C30H16Cl2CuN4O4 (P-1) | r2SCAN+rVV10 shifted to the HSE06 gap | 589 nm refractive index along an indicatrix axis inclined at 44° to a: 1.67 | refractive index at 589 nm at 30° to the c axis: 2.16 | refractive index at 589 nm for light polarized at 22° to b: 2.52